## Ag4VF7 [Cm]
r2SCAN meta-GGA results
max. atomic spin moment ms: 1.870 Bohr magnetons

## Ag2Pb2Fe3O6 [C2/m]
r2SCAN meta-GGA results
max. atomic spin moment ms: 3.390 Bohr magnetons